{"formula": "VNO2F6", "sg": "Cmmm", "case": "under 2 GPa", "xc": "optPBE-vdW", "lowest ω_opt(Γ) (< 0 if imaginary) [1/cm]": 12.01}